r²SCAN on HSE06 geometries gives the C-Y pair (CO–YZr) in monoclinic ZrO2 (charge +2, spin 1/2, on the O site with 3 Zr at a mean 2.09 Å, about C1 symmetry, nucleus: Zr with 6 O at 2.07 to 2.24 Å and 1 C at 2.31 Å, 2.31 Å from the atom with the most spin) (remark: the isotropic part is numerically unsure by about 3 MHz; the isotropic part lacks core polarization; in a test radical the isotropic part was over 25% off the all-electron value) a ⁹¹Zr Fermi contact term A_iso of -15.2 MHz.
DD-PBE0 on HSE06 geometries gives the La-Ta pair (LaZr–TaHf) in HfZrO4 (space group Pc) (polar orthorhombic phase, Hf and Zr in alternate (001) planes, charge +1, spin 1/2, about C1 symmetry, nucleus: Zr with 7 O at 2.02 to 2.27 Å, 2.12 Å from the atom with the most spin) (remark: a lower, rearranged state exists; the isotropic part is numerically unsure by about 3 MHz; the isotropic part lacks core polarization) a ⁹¹Zr Fermi contact term A_iso of 14.8 MHz.